## Al3 Sc1 (space group Pm-3m), one O atom captured by the Al monovacancy, O next to 3 Al and 2 Sc
r2SCAN+rVV10 on rescaled r2SCAN geometries results
remark: not checked against measurements
binding energy of interstitial O to the vacancy (positive if they attract, without zero-point energy): 0.38 eV
binding energy of interstitial O to the vacancy (positive if they attract, with zero-point energy from r2SCAN): 0.41 eV

## Al2 Au1 (space group Fm-3m), one O atom captured by the Al monovacancy, O next to 3 Al, one Au atom moved from its own site to a site of Al
RPBE on rescaled r2SCAN geometries results
remark: not checked against measurements
binding energy of interstitial O to the vacancy (positive if they attract, without zero-point energy): 0.89 eV
binding energy of interstitial O to the vacancy (positive if they attract, with zero-point energy from r2SCAN): 0.89 eV

## Al1 N2 Ti1 (space group I41/amd), one O atom captured by the Ti monovacancy, O next to 1 N and 1 Al, one Al atom moved from its own site to a site of Ti, host N displaced off the lattice sites
RPBE on rescaled r2SCAN geometries results
remark: not checked against measurements; a site further from the vacancy may bind it more; the lone vacancy reconstructs, with one Al atom moved from its own site to a site of Ti
binding energy of interstitial O to the vacancy (positive if they attract, without zero-point energy): -0.13 eV
binding energy of interstitial O to the vacancy (positive if they attract, with zero-point energy from r2SCAN): -0.15 eV

## Ni3Al (space group Pm-3m), O trapped at a vacancy of Al, O next to 4 Ni and 1 Al
r2SCAN results
remark: not checked against measurements; run without spin, though r2SCAN would give the crystal moments
binding energy of interstitial O to the vacancy (positive if they attract, without zero-point energy): 1.13 eV
binding energy of interstitial O to the vacancy (positive if they attract, with zero-point energy): 1.13 eV

## Pd2 Si1 (space group P-62m), one O atom captured by the Pd monovacancy, the lowest of the inequivalent Pd sites, O next to 2 Si
PBEsol on rescaled r2SCAN geometries results
remark: not checked against measurements; the whole cell distorts, so it may depend much on the cell's size
binding energy of interstitial O to the vacancy (positive if they attract, without zero-point energy): 1.13 eV
binding energy of interstitial O to the vacancy (positive if they attract, with zero-point energy from r2SCAN): 1.12 eV

## C1 W1 (space group P-6m2), one O atom captured by the C monovacancy, O next to 6 W and 8 C
r2SCAN+rVV10 on rescaled r2SCAN geometries results
remark: not checked against measurements
binding energy of interstitial O to the vacancy (positive if they attract, without zero-point energy): 6.78 eV
binding energy of interstitial O to the vacancy (positive if they attract, with zero-point energy from r2SCAN): 6.83 eV

## Ir (space group Fm-3m), O–vacancy complex, O next to 3 Ir
r2SCAN results
remark: not checked against measurements
binding energy of interstitial O to the vacancy (positive if they attract, without zero-point energy): 2.00 eV
binding energy of interstitial O to the vacancy (positive if they attract, with zero-point energy): 2.03 eV

## N1 Ta1 (space group P-6m2), one O atom captured by the Ta monovacancy, O next to 2 Ta and 4 N
PBEsol on rescaled r2SCAN geometries results
remark: not checked against measurements
binding energy of interstitial O to the vacancy (positive if they attract, without zero-point energy): 1.22 eV
binding energy of interstitial O to the vacancy (positive if they attract, with zero-point energy from r2SCAN): 1.25 eV

## Al1 C1 Ti2 (space group P63/mmc), one O atom captured by the Al monovacancy, O next to 3 Ti
r2SCAN results
remark: not checked against measurements
binding energy of interstitial O to the vacancy (positive if they attract, without zero-point energy): 0.55 eV
binding energy of interstitial O to the vacancy (positive if they attract, with zero-point energy): 0.55 eV

## B2 Ti1 (space group P6/mmm), one O atom captured by the B monovacancy, O next to 1 B
r2SCAN results
remark: not checked against measurements
binding energy of interstitial O to the vacancy (positive if they attract, without zero-point energy): 3.23 eV
binding energy of interstitial O to the vacancy (positive if they attract, with zero-point energy): 3.27 eV

## Si2 Ti1 (space group Cmcm), one O atom captured by the Ti monovacancy, O next to 3 Si
PBEsol on rescaled r2SCAN geometries results
remark: not checked against measurements
binding energy of interstitial O to the vacancy (positive if they attract, without zero-point energy): 1.04 eV
binding energy of interstitial O to the vacancy (positive if they attract, with zero-point energy from r2SCAN): 1.05 eV

## Ta (space group Im-3m), O–vacancy complex, O next to 5 Ta
PBEsol on rescaled r2SCAN geometries results
remark: not checked against measurements
binding energy of interstitial O to the vacancy (positive if they attract, without zero-point energy): 1.03 eV
binding energy of interstitial O to the vacancy (positive if they attract, with zero-point energy from r2SCAN): 1.03 eV

## Al2 Cu1 (space group I4/mcm), one O atom captured by the Cu monovacancy, O next to 4 Al
r2SCAN+rVV10 on rescaled r2SCAN geometries results
remark: not checked against measurements
binding energy of interstitial O to the vacancy (positive if they attract, without zero-point energy): 0.12 eV
binding energy of interstitial O to the vacancy (positive if they attract, with zero-point energy from r2SCAN): 0.12 eV

## ScAl (space group Pm-3m), O trapped at a vacancy of Al, O next to 1 Al and 4 Sc
r2SCAN+rVV10 on rescaled r2SCAN geometries results
remark: not checked against measurements
binding energy of interstitial O to the vacancy (positive if they attract, without zero-point energy): 0.62 eV
binding energy of interstitial O to the vacancy (positive if they attract, with zero-point energy from r2SCAN): 0.62 eV

## Ti2N (space group P42/mnm), O trapped at a vacancy of Ti, O next to 5 Ti and 2 N
RPBE on rescaled r2SCAN geometries results
remark: not checked against measurements
binding energy of interstitial O to the vacancy (positive if they attract, without zero-point energy): 0.45 eV
binding energy of interstitial O to the vacancy (positive if they attract, with zero-point energy from r2SCAN): 0.45 eV